DFT results

Within DFT (r2SCAN), hafnium replacing lutetium (Hf(Lu)) in M'-type LuTaO₄ (on 1 of 4 sublattice sites) (remark: doubtful: differences from other cells or methods may come from unequal k-meshes, smearings or other settings) is found to have a maximum local spin moment of 0.415 μ_B. Within DFT (r2SCAN), the (001) surface of Pt8Ni (I4/mmm) (5.8 Å film) is found to have a N(E) within ~0.2 eV of E_F of 1.316 states/eV per atom, a spin polarization near the Fermi level of -12.93 % and a maximum local spin moment of 1.187 μ_B. ZrAuCu (P6̄m2) was studied in DFT (PBEsol), where its N(E) within ~0.4 eV of E_F equals 0.614 states/eV per atom. Antimony replacing tin (Sb(Sn)) in Pb₂SnSe₂Te (P3m1) (on 1 of 4 sublattice sites) was studied in hybrid DFT (HSE06), where its substitution energy E_sub equals 1.2 eV. Within PET-OMAD-S (machine-learned potential), As substituting for Te (site 2 of 3) in Sb4Se3Te3 (Cm) (1 in 9) (remark: doubtful: it includes the strain energy of another functional's geometry) is found to have a substitution energy E_sub of 0.5 eV. Within hybrid DFT (HSE06), Zr6MnInBi (P-6) (remark: doubtful: it includes the strain energy of another functional's geometry) is found to have a formation energy from the elements of -0.1 eV per atom. In experiments on undoped GeBi4Te7 (P-3m1), the band gap is 0.21 eV (electrical resistivity). Within vdW-DF3-opt2, strontium replacing bismuth (Sr(Bi)) (site 2 of 2) in GeBi₄Te₇ (P3̄m1) (on 1 of 16 sublattice sites) is found to have a calculated largest gap near E_F of 0.555 eV and a calculated gap between the highest occupied and lowest unoccupied levels of 0.000 eV. Experimentally, Hg (solid, R-3m) has a work function of 4.49 eV (83 to 234 K, photoelectric threshold). Within DFT (PBEsol), Hg(101̄0) (P6₃/mmc) (d_slab = 11.0 Å) is found to have a WF of 4.6 eV. Ni₂Cu₂Al₃(112̄0) (R3m) (d_slab = 5.4 Å) was studied in DFT (PBEsol), where its calculated VBM–CBM gap equals 0.0 eV. Within DFT (PBEsol), ScPdP (Pnma) (remark: without LO-TO splitting) is found to have a highest phonon wavenumber at q = 0 (without LO–TO splitting) of 361 cm⁻¹. Within r2SCAN+rVV10, CrRh₅(101̄0) (P6̄2m) (d_slab = 4.0 Å) is found to have a magnetization M of 0.3 μB per atom. A neutral indium self-interstitial (Inᵢ) in InHBr (C2/m) (36-atom cell, μ_i = μ_i(pure element)) was studied in DFT (r2SCAN) (remark: doubtful: it includes the strain energy of another functional's geometry), where its formation energy E_f equals 1.2 eV. Within GAM, gallium replacing zinc (Ga(Zn)) in Zn₂Si₃O₈ (C2/m) (on 1 of 6 sublattice sites) is found to have a net spin magnetic moment per cell of 0.926 μ_B and a maximum local spin moment of 0.299 μ_B. Cr₃Al₄(100) (I4/mmm) (d_slab = 6.0 Å) was studied in DFT (PBEsol), where its maximum local spin moment equals 3.418 μ_B. Within OFR2, a neutral boron interstitial defect (Bᵢ) in Ca₂Pt₃AuGe₄ (P4̄m2) (30-atom supercell) is found to have a N(E) within ~0.4 eV of E_F of 0.411 states/eV per atom. Within DFT (r2SCAN), SrRuGe₃(100) (I4mm) (d_slab = 6.6 Å) is found to have a WF of 3.9 eV.